First-principles data

According to TM, intermetallic Fe3Ni (space group Pm-3n) has a density of states within about 0.2 eV of the Fermi energy of 0.836 states/eV per atom, a spin polarization ratio near the Fermi energy of -56.15 % and a maximum spin magnetic moment on a single atom of 2.592 μ_B.
At the r2SCAN+rVV10 level, HNiS2 (space group Pmn21) (in the HRhS2 lattice) shows a density of states within about 0.2 eV of the Fermi energy of 0.362 states/eV per atom.
According to OFR2, the indium calcium germanide In2CaGe (space group Fm-3m) has a density of states within about 0.2 eV of the Fermi energy of 0.339 states/eV per atom and a Fermi velocity averaged over the Fermi surface of 9.681 10⁵ m/s.
At the GGA-PBEsol level, intermetallic CoNi7 (space group Fm-3m) shows a density of states within about 0.2 eV of the Fermi energy of 1.548 states/eV per atom, a spin polarization ratio near the Fermi energy of -79.17 %, an isotropic shear modulus μ (Hill approximation) of 110.7 GPa, a Hill-averaged Young's modulus of 286.3 GPa, an elastic stiffness constant C11 of 322.3 GPa and an elastic stiffness constant C12 of 184.2 GPa.
According to GGA-PBEsol, Sr2MgSn3 (space group Cm) has a density of states within about 0.2 eV of the Fermi energy of 0.290 states/eV per atom, an isotropic shear modulus μ (Hill approximation) of 18.07 GPa, a Hill-averaged Young's modulus of 46.76 GPa, a Hill-averaged Poisson ratio of 0.294, an aggregate compressional wave velocity V_P of 3.442 km/s and a transverse wave speed c_T in a polycrystalline solid of 1.860 km/s.
According to TM, Cr8Al (space group C2/m) has a density of states within about 0.2 eV of the Fermi energy of 0.723 states/eV per atom.
At the HSE level, intermetallic CuAuNiSn2 (space group P3m1) (in the CuAuAgSn2 lattice) shows a density of states within about 0.2 eV of the Fermi energy of 0.315 states/eV per atom.
At the DFT-LDA level, the nickel nitride Ni8N (space group Fm-3m) (+1% uniaxial strain parallel to [001]) shows a density of states within about 0.2 eV of the Fermi energy of 1.424 states/eV per atom, a spin polarization ratio near the Fermi energy of -36.94 % and a maximum spin magnetic moment on a single atom of 0.568 μ_B.
At the GGA-PBEsol level, C15 TaCo2 (space group Fd-3m) shows a density of states within about 0.2 eV of the Fermi energy of 1.397 states/eV per atom, a spin polarization ratio near the Fermi energy of -18.03 % and a maximum spin magnetic moment on a single atom of 0.319 μ_B.
At the GGA-PBEsol level, Ta3WB3 (space group R3m) shows a density of states within about 0.2 eV of the Fermi energy of 0.429 states/eV per atom.
According to BEEF-vdW, In3Al2N2As3 (space group R3m) has a density of states within about 0.2 eV of the Fermi energy of 0.076 states/eV per atom.
At the GGA-PBEsol level, Ba2MgAgAl4 (space group C2/m) (+1.6% uniaxial strain along [010]) shows a density of states within about 0.2 eV of the Fermi energy of 0.723 states/eV per atom and an applied uniaxial stress (σ > 0 for tension) of 0.994 GPa.